compound, symmetry, case, functional, remark, result, experiment
NiAgF4, C2/m, on the lattice of PdAgF4, SCAN+rVV10, -, net magnetization 0.17 μB/atom, -
BaPdPO6, P312, -, r2SCAN+rVV10, -, average volume per atom 13.4 A^3/atom, -
tetragonal FeNi4In5, P4/mmm, -, TM, doubtful, spin polarisation near the Fermi level -21.00 %, -
cubic ScHfIrCo, F-43m, -1% equibiaxial strain in (110), MS-PBEl, -, DOS within ~0.2 eV of E_F 0.327 states/eV per atom; average electron speed at the Fermi level 4.898 10⁵ m/s; spin polarisation near the Fermi level 64.16 %; largest local spin magnetic moment μ_spin 1.382 μB, -
tetragonal MgZn4STe4, I-4m2, -, PBEsol, -, Debye temperature Θ_D from the average sound velocity 228.0 K, -
cubic manganese(II) hexafluorotitanate, Fm-3m, "under biaxial strain of -1.5% in the (111) plane, other dimensions fixed", r2SCAN, doubtful, electron effective mass m* 3.20 m0, -
rhombohedral silver bismuth telluride, R-3m, initial structure: R-3m, HSE06, -, calculated bandgap 0.38 eV, "AgBiTe2 (rocksalt (B1), Fm-3m): band gap 0.3 eV"
Mn6GaGe, P4/mmm, -, HSEsol, doubtful, average volume per atom 15.6 A^3/atom, -
Pb2FeTaO6, Pmm2, -, HSE12s, not the ground state, net magnetization 0.50 μB/atom, -
monoclinic SnGe, C2/m, -1.2% equibiaxial strain in (010), PBEsol, -, DOS within ~0.2 eV of E_F 0.429 states/eV per atom; strain energy 3.124 meV per atom; average of the two in-plane principal stresses (tension taken as positive) -1.920 GPa, -
tetragonal RuNiSi, P4/nmm, with the lattice vectors of PtNiSi, HSE06, -, DOS within ~0.2 eV of E_F 0.147 states/eV per atom; spin polarisation near the Fermi level -41.84 %; largest local spin magnetic moment μ_spin 1.367 μB, -
K2TiN2, P-3m1, "+2.4% biaxial strain in the (0001) plane, other dimensions held", HSE06, -, DOS within ~0.2 eV of E_F 0.377 states/eV per atom; strain energy 12.42 meV per atom; average of the two in-plane principal stresses (tension taken as positive) 4.256 GPa, -
ScTiNb2Si2, Ima2, -, r2SCAN+SOC, doubtful: it includes the strain energy of another functional's geometry, formation energy from the elements -0.63 eV atom⁻¹, -
trigonal In3AlP2As2, P3m1, -, PBE0, -, average volume per atom 25.6 A^3/atom, -
Si2GeC3, Cm, Cm order with 33% unlike pairs, PET-OMat-S (machine-learned potential), -, formation energy from the elements -0.04 eV atom⁻¹, -
orthorhombic Tl2O2ClBr, Pmm2, -, rev-vdW-DF2, -, formation energy from the elements -0.79 eV atom⁻¹, -
rhombohedral Zr2Hf2C3N, R-3m, -, HSE06, -, DOS within ~0.2 eV of E_F 0.119 states/eV per atom, -
triclinic AlGaP2Te4Se4, P1, "+1% [100] uniaxial strain, lateral dimensions fixed", HSE06, -, electron effective mass m* 0.62 m0, -
trigonal V3Fe2Pt, P3m1, -, PBEsol, -, average volume per atom 12.6 A^3/atom, -
hexagonal ScPd2Sb, P6_3/mmc, -, PBEsol, -, formation energy from the elements -0.83 eV atom⁻¹, -
CaZnCdSO6, R3, -, HSE06, "doubtful: the cells may differ in a second way, such as a distortion that only some of them made, so their differences needn't come from the stated change", calculated smallest valence-to-conduction band gap at the same k-point 3.931 eV, -
tetragonal Sr2InBi5, I4/mmm, initial structure: I4/mmm, r2SCAN+SOC, -, DOS within ~0.2 eV of E_F 0.588 states/eV per atom, -
cubic MoAg, Pm-3m, -, PBEsol, -, DOS within ~0.2 eV of E_F 1.343 states/eV per atom; average electron speed at the Fermi level 4.055 10⁵ m/s; structural energy difference relative to the Pmma form 453.9 meV per atom, -
tetragonal Na2HI, P4/mmm, -, HSE06, -, average volume per atom 27.7 A^3/atom, -
hexagonal La2PdNiBi2, P-6m2, -, PET-OMat-S (machine-learned potential), -, bulk modulus B 69 GPa, -
orthorhombic Ga7N3As3Sb, Imm2, +2% [100] uniaxial strain, PET-MAD-S 1.6 (machine-learned potential), -, "strain energy 2.453 meV per atom; uniaxial stress (+ tensile, − compressive) 2.244 GPa", -
tetragonal Fe7Rh3PdNi3, P4mm, with the lattice vectors of Fe7Co3PdNi3, PBEsol, -, calculated bandgap 0.00 eV, -
SrTlO6I, P312, "-3% uniaxial strain along [1-100], other dimensions held", PET-OMAD-S+D3(BJ) (machine-learned potential), -, "strain energy 7.356 meV per atom; uniaxial stress (+ tensile, − compressive) -5.175 GPa", -
hexagonal Ta4SnC2Te, P-6m2, -, mBEEF, -, average volume per atom 15.5 A^3/atom, -
monoclinic La3Ru2Ge3, C2/m, -, HSE06, -, average volume per atom 23.7 A^3/atom, -
orthorhombic ZrTi2S, Cmcm, -, HSE06, -, formation energy from the elements -0.98 eV atom⁻¹, -
tetragonal CoAg2Cu, P4/mmm, with the lattice vectors of CoPt2Cu, LDA, doubtful, average electron speed at the Fermi level 2.805 10⁵ m/s, -